Calculated properties

When substitutional W on the Ge site in ordered GeSe0.75S0.25 (space group P-1, triclinic) (ordered alloy, 2i site coordinated by 1 S and 2 Se, mean distance 2.53 Å) is calculated with r²SCAN+rVV10, the distance between W and its nearest neighbor S in the +1 charge state is 2.43 Å, the W displacement from the ideal lattice site, charge state +1 is 0.83 Å, the distance between W and its nearest neighbor S in the 0 charge state is 2.45 Å, the W displacement from the ideal lattice site, charge state 0 is 0.86 Å, the distance between W and its nearest neighbor S in the -1 charge state is 2.46 Å and the W displacement from the ideal lattice site, charge state -1 is 0.90 Å.